DFT results

Task: estimate the r²SCAN result for an In atom (bonded to 5 O; 2.97 Å from the defect) at an O vacancy (charge +2; the missing O was bonded to 1 In, 1 Ga and 1 Zn; nearest metals Zn at 2.1 Å, Ga at 2.4 Å, In at 2.5 Å, In at 3.0 Å and Zn at 3.0 Å) in amorphous In-Ga-Zn oxide (In:Ga:Zn = 4:2:3) (remark: such values missed their lab check, which had only other elements; a learned potential made the glass; the sign means little, as η is near 1).
Answer: indium-115 quadrupolar coupling C_Q 277 MHz and asymmetry ηQ of the quadrupole coupling tensor 0.96

Task: estimate the LAK on r2SCAN geometries result for an In atom (bonded to 5 O; 3.61 Å from the defect) at an O vacancy holding one H (charge +1; as H on metal; the missing O was bonded to 3 In and 1 Zn; nearest metals Zn at 2.0 Å, In at 2.2 Å, In at 2.5 Å, In at 2.5 Å and In at 3.6 Å) in amorphous In-Ga-Zn-O (In:Ga:Zn = 3:1:2) (remark: such values missed their lab check, which had only other elements; a learned potential made the glass).
Answer: indium-115 quadrupolar coupling C_Q -399 MHz